DFT results

| Formula | System | Functional | Average length of the stretching bonds [angstrom] |
|---|---|---|---|
| SiO2(101) (α-cristobalite, 4.9 single silanols/nm²) | band of the Si-O stretch of OH bonded to Hf and Si (one mode per cell) at the reacting site before the step O-HfCl3* + Me2NNH2 → O-HfCl2(NHNMe2)* + HCl (earlier: HfCl4 binds at O-H and loses Cl as HCl), 1.6 nm² cell | PBEsol | 1.685 |